At the r²SCAN with independent particles and G0W0's gap level, antifluorite Mg2Ge (Fm-3m) shows an electronic contribution to the relative permittivity at the independent-particle level of 12.55 and a polarization anisotropy of the absorption onset of 0.00 eV. When it is measured, the electronic permittivity is 13.9.